We ran PBEsol on rhombohedral Be₂Zn₃S₅ (No. 160) and found that its lowest optical phonon at the zone centre (negative if imaginary) is 54.74 cm⁻¹.
We ran LDA on tetragonal MnFe₂Al (No. 123) and found that its lowest optical phonon at the zone centre (negative if imaginary) is 197.6 cm⁻¹.
We ran r²SCAN on Sc4AlSiNO8 (P21/c) and found that its lowest optical phonon at the zone centre (negative if imaginary) is 84.97 cm⁻¹, its mean electronic relative permittivity is 4.001 and its long-wavelength refractive index (mean over directions) is 2.000.
We ran SevenNet-l3i5 (machine-learned potential) on rhombohedral Ti₂Co₃Al (No. 166) and found that its lowest optical phonon at the zone centre (negative if imaginary) is 49.63 cm⁻¹.
We ran r²SCAN on SiO2 (I41/amd) (+0.5% uniaxial strain along [100]) and found that its lowest optical phonon at the zone centre (negative if imaginary) is -30.85 cm⁻¹, its mean electronic relative permittivity is 1.819 and its long-wavelength refractive index (mean over directions) is 1.349. In experiments on unstrained SiO2 (amorphous), the electronic permittivity is 2.25. In experiments on unstrained SiO2 (quartz, P3121), the refractive index is 1.55 (rounded).
When hexagonal MgFe₆As₄ (No. 187) is calculated with PET-OMat-S (machine-learned potential), the lowest optical phonon at the zone centre (negative if imaginary) is 112.5 cm⁻¹.
We ran SevenNet-0 (machine-learned potential) on hexagonal HfCuZn (No. 189) and found that its lowest optical phonon at the zone centre (negative if imaginary) is 62.97 cm⁻¹.
We ran PBEsol on rhombohedral Hf₂GaC (No. 160) and found that its lowest optical phonon at the zone centre (negative if imaginary) is 101.2 cm⁻¹.
When monoclinic ZrTa₇C₄ (No. 6) is calculated with PET-MAD-S 1.6 (machine-learned potential), the lowest optical phonon at the zone centre (negative if imaginary) is 84.01 cm⁻¹.
When tetragonal Mn₂FePt₂CoAl₂ (No. 115) is calculated with PET-OMat-S (machine-learned potential), the lowest optical phonon at the zone centre (negative if imaginary) is 88.40 cm⁻¹.
When Cs2SCl2Br4 (I4/mmm) is calculated with PBEsol, the lowest optical phonon at the zone centre (negative if imaginary) is 40.23 cm⁻¹.
When monoclinic C₆H₄BrNO (No. 4) (P = 3 GPa) is calculated with r2SCAN+D3(BJ), the lowest optical phonon at the zone centre (negative if imaginary) is 59.02 cm⁻¹.
When ZrCu2Sb (P63/mmc) is calculated with PBEsol, the lowest optical phonon at the zone centre (negative if imaginary) is 67.04 cm⁻¹.
When Mn2CoPt2Ni3 (Amm2) is calculated with PET-OMat-S (machine-learned potential), the lowest optical phonon at the zone centre (negative if imaginary) is 98.45 cm⁻¹.
We ran r²SCAN on tetragonal Ti₂FePtCo₂Al₂ (No. 115) (remark: doubtful) and found that its lowest optical phonon at the zone centre (negative if imaginary) is 145.5 cm⁻¹.
We ran SevenNet-0 (machine-learned potential) on Re3Fe7Ni2Pd2 (P4mm) (remark: doubtful: it relaxed to a cell whose proportions differ from the given one's by over 8%) and found that its lowest optical phonon at the zone centre (negative if imaginary) is 33.76 cm⁻¹.
We ran PET-OMat-S (machine-learned potential) on V2MnAl (P42/mmc) and found that its lowest optical phonon at the zone centre (negative if imaginary) is 115.8 cm⁻¹.
We ran PET-OMat-S (machine-learned potential) on orthorhombic Mn₂CoPt₂Cu₃ (No. 38) and found that its lowest optical phonon at the zone centre (negative if imaginary) is 89.69 cm⁻¹.
We ran N12 on orthorhombic Sn₂PbCdSe₄ (No. 65) and found that its lowest optical phonon at the zone centre (negative if imaginary) is -39.92 cm⁻¹.
We ran PBEsol on orthorhombic TiSSe (No. 24) (-1% [010] uniaxial strain) and found that its lowest optical phonon at the zone centre (negative if imaginary) is 53.03 cm⁻¹, its mean electronic relative permittivity is 8.836 and its long-wavelength refractive index (mean over directions) is 2.973.
We ran r²SCAN on rhombohedral CaGdPTe (No. 160) and found that its lowest optical phonon at the zone centre (negative if imaginary) is 95.03 cm⁻¹.
When rhombohedral LaB₂C (No. 166) is calculated with LDA, the lowest optical phonon at the zone centre (negative if imaginary) is 128.1 cm⁻¹.
When monoclinic BaAuN (No. 15) is calculated with PET-OMat-S (machine-learned potential), the lowest optical phonon at the zone centre (negative if imaginary) is -168.8 cm⁻¹.
When monoclinic Cd₃SbI₃ (No. 6) is calculated with PBEsol, the lowest optical phonon at the zone centre (negative if imaginary) is 18.35 cm⁻¹.